First-principles data

1. the aqueous cleavage of the Si-Cl bond of Si(SiH3)3-Cl (a cluster model of silicon after a halogen's etch) by F⁻, 2 further explicit waters, etchant at 1 mol/L, associative path: r²SCAN-D4/SMD//B3LYP-D4 (remark: this method missed its lab check; no saddle was found, so a constrained structure stands in for it) free energy of the second transition state (Si–Cl bond breaking) relative to the isolated reactants at 25 °C -31.2 kJ mol⁻¹